cubic Re$_{7}$U$_{4}$Si$_{6}$ (Im-3m, No. 229) by r²SCAN → density 14.48 g/cm³, cohesive energy 6.52 eV/atom, states at Fermi level 0.51 per eV per atom
Sr2AuTaO6 (I4/m) by r²SCAN → volume 14 Å³ per atom
K2AgCoBr6 (P21/c) by r2SCAN+rVV10 → formation energy -1.1 eV per atom
monoclinic VMgLiF$_{7}$ (C2, No. 5) by r2SCAN+U → volume 11 Å³ per atom
monoclinic PdNaI$_{3}$ (P2/m, No. 10) by r2SCAN+rVV10 → density 4.40 g/cm³, cohesive energy 2.63 eV/atom
trigonal NiSrTeO$_{6}$ (P312, No. 149), element: Li by r2SCAN+U → mean binding energy of Li in the voids 3.56 eV per atom, mean voltage on filling with Li 3.56 V, swelling on filling with Li 7.6 %, Li atoms taken up per formula unit 1, energy above rivals once filled with Li 23 meV per atom
baddeleyite-type ScOF by r2SCANh → calculated band gap 6.0 eV
tetragonal La$_{2}$AgO$_{4}$ (I4/mmm, No. 139) by HSE → volume 15 Å³ per atom
trigonal BF$_{3}$ (P3$_{1}$21, No. 152) by r2SCAN+D4 → formation energy -3.0 eV per atom
Ta4VC5 (C2/m) by r2SCAN+rVV10 → magnetic moment 0.0 μB per atom
Rb₂LiFe₂S₄ (C2/m) by r²SCAN → density 3.23 g/cm³, energy above competing phases -14 meV/atom, cohesive energy 3.82 eV/atom
monoclinic Fe$_{9}$Li$_{10}$O$_{19}$ (C2/m, No. 12) by r2SCAN+U → magnetic moment 0.0 μB per atom
rhombohedral AlIr$_{3}$Ca$_{2}$ (R-3m, No. 166) by r²SCAN → formation energy -0.6 eV per atom
orthorhombic CaB$_{2}$O$_{4}$ (Aea2, No. 41) by r²SCAN → magnetic moment 0.0 μB per atom
RbTaF5 (C2/c) by r2SCAN+rVV10 → formation energy -3.3 eV per atom
orthorhombic LuOCl (Pmmn, No. 59) by HSE → calculated band gap 6.7 eV
CsScCr2S5 (C2/m) by GGA-PBE → magnetic moment 0.3 μB per atom
RbCrF3 (I4/mcm) by GGA-PBE → volume 16 Å³ per atom
orthorhombic Be$_{2}$Cs$_{2}$O$_{3}$ (Fmm2, No. 42) by r2SCAN+rVV10 → calculated band gap 2.1 eV
tetragonal Ir$_{2}$Ni$_{4}$MoW (P4/mmm, No. 123) by r²SCAN → magnetic moment 0.0 μB per atom
hexagonal YLi$_{2}$NaSb$_{2}$ (P6$_{3}$/mmc, No. 194) by HSE → calculated band gap 0.5 eV
monoclinic PdBa$_{6}$ (P2$_{1}$/m, No. 11) by r²SCAN → formation energy -0.2 eV per atom
rhombohedral Os$_{2}$Re$_{5}$B$_{4}$ (R3m, No. 160) by r²SCAN → volume 12 Å³ per atom
monoclinic Sn$_{2}$Cu$_{5}$Te$_{7}$ (C2, No. 5) by r2SCAN+rVV10 → formation energy -0.2 eV per atom
pyrochlore Hf$_{2}$Lu$_{2}$O$_{7}$ by r2SCANh → formation energy -3.8 eV per atom
tetragonal CuIr (P4/mmm, No. 123), no spin by GGA-PBE → volume 13 Å³ per atom
K4Co3F12 (P4/mmm) by r2SCAN+U → largest atomic moment 3.09 μB, magnetisation 0.22 T, lead of parallel spins over the best other order -67 meV per magnetic atom
monoclinic NbTeICl$_{2}$ (P2/c, No. 13) by HSE → calculated least direct gap 1.69 eV
hexagonal CaSr$_{2}$Li$_{3}$As$_{3}$ (P-6m2, No. 187) by r²SCAN → shear modulus 29.4 GPa, Young's modulus 72 GPa
orthorhombic Mn$_{3}$Ca$_{2}$Sr$_{2}$O$_{9}$ (Imm2, No. 44) by r²SCAN → formation energy -2.7 eV per atom
NaCl-type CsI by r2SCAN+U → magnetic moment 0.0 μB per atom
orthorhombic CeSr$_{2}$O$_{4}$ (Pbam, No. 55) by r²SCAN → calculated least direct gap 2.65 eV